Calculated properties

Task: estimate the DFT-PBEsol result for the neutral tantalum vacancy (V_Ta) in Nb2TaC3 [#10] (24-atom cell, from the pure elements).
Answer: energy of formation 5.2 eV

Task: estimate the PET-OMat-S (machine-learned potential) result for the (11-20) ordered Ge0.5Sn0.5S0.5Se0.5 surface [#160] (6.0 Å film).
Answer: surface energy 0.3 J/m²

Task: estimate the DFT (LDA) result for Co substituting for Ni in NbNiSi [F-43m] (12.5% Co) (remark: doubtful).
Answer: near-Fermi-level density of states (DOS, window half-width ≈ 0.4 eV) 0.750 states/eV per atom

Task: estimate the SevenNet-0 (machine-learned potential) result for the neutral rhodium vacancy (V_Rh) in ordered Zn0.5Cd0.5Rh2O4 [#216] (28-atom cell, from the pure elements).
Answer: energy of formation 1.5 eV